AlCo3Sc2 (space group R-3m), neutral interstitial B (B_{i}), 24-atom cell by HSE06 (remark: doubtful: a missing or small moment may come from starting with too little spin, or none) → DOS within ~0.4 eV of E_F 0.511 states/eV per atom
Co2FeS4 (space group I4_1/amd) by AM05 → DOS within ~0.4 eV of E_F 0.742 states/eV per atom
Pt2MoGe3 (space group Pmc2_1), neutral Pt vacancy (V_{Pt}) (10-fold site), 24-atom cell by HSE06 → DOS within ~0.4 eV of E_F 0.216 states/eV per atom
Y2ScInO (space group P4/mmm) by LDA → DOS within ~0.4 eV of E_F 0.671 states/eV per atom
uraninite (urania), neutral O vacancy (V_{O}), 24-atom cell by SCAN+rVV10 (remark: doubtful) → DOS within ~0.4 eV of E_F 1.480 states/eV per atom, DOS spin polarization near E_F 91.18 %
FeYSi (space group P4/nmm), Zr-on-Y substitution (Zr_{Y}), 1 in 8 by OFR2 → DOS within ~0.4 eV of E_F 0.829 states/eV per atom
InAu5Sb2 (space group P21/m), Cd substituting for In, 1 in 4 by r²SCAN → DOS within ~0.4 eV of E_F 0.345 states/eV per atom
GaAl6P3As4 (space group P-1), neutral Ga-on-Al antisite (next to 1 As and 5 P), 28-atom cell by HSE06 → DOS within ~0.4 eV of E_F 0.306 states/eV per atom
Sr5Ag2In (space group Fmmm), Ba substituting for Sr (9-fold site), 1 in 20 by HSE06 → DOS within ~0.4 eV of E_F 0.641 states/eV per atom
BaSrIrO4 (space group Cmcm) by r²SCAN → DOS within ~0.4 eV of E_F 0.447 states/eV per atom
Ta3Nb4C7 (space group R-3m), Ti substituting for Ta (site 2 of 2), 16.7% Ti by PBEsol → DOS within ~0.4 eV of E_F 0.336 states/eV per atom
Ru2LaSiAs (space group I4mm), neutral Ru vacancy (V_{Ru}), 25-atom cell by HSE06 → DOS within ~0.4 eV of E_F 0.361 states/eV per atom
CuCa4 (space group Pm-3m), Pd-on-Cu substitution (Pd_{Cu}), 1 in 8 by r²SCAN → DOS within ~0.4 eV of E_F 0.921 states/eV per atom
Pd3MgCa2As4 (space group P-4m2), Pt-on-Pd substitution (Pt_{Pd}) (4-fold site), 1 in 12 by HSE06 → DOS within ~0.4 eV of E_F 0.299 states/eV per atom
AlCr5V6 (space group C2/m), Mn-on-vanadium substitution (Mn_{V}) (next to 1 Al, 7 Cr and 6 V), 1 in 12 by r²SCAN+rVV10 → DOS within ~0.4 eV of E_F 0.789 states/eV per atom
Ni3Ge (space group P6_3/mmc) by PBEsol → DOS within ~0.4 eV of E_F 0.855 states/eV per atom
Ti5TaC4Si2 (space group P-3m1), Hf-on-Ti substitution (Hf_{Ti}) (site 1 of 3), 1 in 20 by HSE06 → DOS within ~0.4 eV of E_F 0.258 states/eV per atom
NbW3S6Te2 (space group Cm), neutral S vacancy (site 2 of 6), 24-atom cell by MS0 → DOS within ~0.4 eV of E_F 0.311 states/eV per atom
Cu3Pd4Pt (space group Pmma), neutral Pt vacancy (V_{Pt}), 32-atom cell by PBEsol → DOS within ~0.4 eV of E_F 0.999 states/eV per atom
WMoMg2Se8 (space group P2) by AM05 → DOS within ~0.4 eV of E_F 0.389 states/eV per atom, energy of mixing ΔE_mix (reference states: MgMoSe4 and MgWSe4, both in space group P2/c) -0.164 meV atom⁻¹
h-Al2Ti, Sn-on-Al substitution (Sn_{Al}) (site 1 of 3), 1 in 24 by HSE06 → DOS within ~0.4 eV of E_F 0.311 states/eV per atom
BaPdSb2 (space group P21/m), neutral Ba vacancy, 32-atom cell by HSE06 → DOS within ~0.4 eV of E_F 0.343 states/eV per atom
Re3MoO12 (space group Pmmm), Ta substituting for Re (site 1 of 2), 1 in 6 by PBEsol → DOS within ~0.4 eV of E_F 0.168 states/eV per atom
BiZnCoLa2 (space group P4/mmm), neutral interstitial H (H_{i}), 30-atom cell by HSE06 → DOS within ~0.4 eV of E_F 0.250 states/eV per atom